First-principles data

Crystal & Case & Functional & Remark & Result \\
\hline
2H-stacked WSe₂ (P63/mmc) in which germanium substitutes for 2.08% of the selenium atoms (impurity density 6.7×10²⁰ cm⁻³) & layered crystal in bulk form, neutral dopant superlattice, r2SCAN+rVV10 cell parameters of the undoped host, SOC excluded & TASK on r2SCAN+rVV10 geometries & not checked against measurements & band velocity relative to the undoped band's (corrected for the array's band folding, valence band, at the level that one hole per dopant would reach) 0.72; spectral weight kept by the unfolded band (valence band, at the level that one hole per dopant would reach) 61 %; share of the band on Ge (valence band, at the level that one hole per dopant would reach) 3.0 %; share of the band on the replaced atom before doping (valence band, at the level that one hole per dopant would reach) 0.5 % \\
Te-doped GaP (F-43m, 6.25% of P sites substituted, 1.5×10²¹ cm⁻³) & neutral dopants on a regular lattice, r2SCAN cell of the dopant-free crystal, SOC off & LAK on r2SCAN geometries & not checked against measurements & band velocity relative to the undoped band's (corrected for the array's band folding, at the Fermi surface) 1.01; spectral weight kept by the unfolded band (at the Fermi surface) 95 %; share of the band on Te (at the Fermi surface) 3.6 %; share of the band on the replaced atom before doping (at the Fermi surface) 2.5 % \\